At the LAK on r²SCAN geometries level, an H atom (of a hydroxyl; nearest O at 0.989 and 1.73 Å; its O has Ga at 1.88 Å (which has 4 O), Zn at 1.99 Å (4 O)) at interstitial H (charge +1; as a hydroxyl; nearest metals Ga at 2.4 Å, Zn at 2.4 Å, Zn at 2.4 Å, Zn at 2.7 Å and Zn at 2.9 Å) in amorphous gallium zinc oxide with an atomic Ga:Zn ratio of 1:2 (remark: such values missed their lab check, which had only other elements; a learned potential made the glass; includes a lasting rearrangement of the glass) shows a quadrupole coupling C_Q of ²H of 0.217 MHz and a field-gradient asymmetry η of 0.11. According to HSE06 on r²SCAN geometries, an H atom (neighbours Ga at 1.62 Å (which has 3 O), In at 2.13 Å (4 O); nearest O at 2.80 and 2.80 Å) at an O vacancy holding two H (charge +2; as one H on metal and a hydroxyl; the missing O was bonded to 2 In and 1 Ga; nearest metals Ga at 1.7 Å, In at 2.0 Å, In at 2.3 Å, In at 3.6 Å and Zn at 4.6 Å) in reduced-density amorphous InGaZnO4 (ρ = 4.75 g cm⁻³) (remark: such values missed their lab check, which had only other elements; a learned potential made the glass) has a quadrupole coupling C_Q of ²H of 0.081 MHz and a field-gradient asymmetry η of 0.10. According to HSE06 on r²SCAN geometries, an H atom (neighbours Ga at 1.57 Å (which has 3 O); nearest O at 2.54 and 2.74 Å) at interstitial H (charge -1; as H on metal; nearest metals Ga at 1.6 Å, Ga at 2.4 Å, Zn at 2.4 Å, Ga at 2.8 Å and Zn at 2.9 Å) in amorphous mixed oxide of indium, gallium and zinc in the atomic proportions 1:3:2 (remark: such values missed their lab check, which had only other elements; a learned potential made the glass; usually not the lowest form at this charge; includes a lasting rearrangement of the glass) has a quadrupole coupling C_Q of ²H of 0.070 MHz and a field-gradient asymmetry η of 0.05. At the HSE06 on r²SCAN geometries level, an H atom (of a hydroxyl; nearest O at 1.018 and 1.58 Å; its O has Zn at 2.13 Å (which has 4 O), In at 2.17 Å (5 O), In at 2.39 Å (5 O)) at interstitial H (charge +1; as a hydroxyl; nearest metals In at 2.5 Å, Zn at 2.5 Å, In at 2.7 Å, In at 2.7 Å and Zn at 2.7 Å) in amorphous mixed oxide of indium, gallium and zinc in the atomic proportions 1:1:2 (remark: such values missed their lab check, which had only other elements; a learned potential made the glass) shows a quadrupole coupling C_Q of ²H of 0.155 MHz and a field-gradient asymmetry η of 0.05.